SevenNet-l3i5 (machine-learned potential) run on tetragonal Ba2TcSe4 (I4/mmm) (remark: doubtful: it relaxed to a cell whose proportions differ from the given one's by over 8%) finished: G_Hill = 12.03 GPa, Hill-averaged Young's modulus = 32.67 GPa, C11 = 60.95 GPa, C12 = 27.75 GPa, C13 = 21.44 GPa, C33 = 83.22 GPa
PET-OMat-S (machine-learned potential) run on monoclinic HfWO5 (Pm) finished: G_Hill = 81.59 GPa, Hill-averaged Young's modulus = 207.3 GPa, VRH Poisson's ratio = 0.270, longitudinal sound velocity vl (polycrystalline) = 5.724 km s⁻¹, polycrystalline shear wave velocity = 3.212 km s⁻¹, Debye temperature from elastic wave velocities = 449.5 K
PET-OMAD-S (machine-learned potential) run on orthorhombic HfZr3CN2 (Imm2) finished: G_Hill = 114.8 GPa, Hill-averaged Young's modulus = 287.6 GPa, VRH Poisson's ratio = 0.253, longitudinal sound velocity vl (polycrystalline) = 6.380 km s⁻¹, polycrystalline shear wave velocity = 3.671 km s⁻¹, Debye temperature from elastic wave velocities = 507.2 K
PBEsol run on vacancy-ordered double perovskite Cs2TeI6 finished: G_Hill = 5.98 GPa, Hill-averaged Young's modulus = 15.35 GPa, C11 = 17.26 GPa, C12 = 8.99 GPa, C44 = 7.67 GPa